Computed values

Calculations on FeLa₂LiO₆ (R-3) with r²SCAN (remark: not the ground state) yield a largest spin moment on one atom of 2.461 μB.
Calculations on Au₂Co₂Mn₂NNi₂ (Fmmm) with PBEsol yield a volume of 11.6 Å³/atom.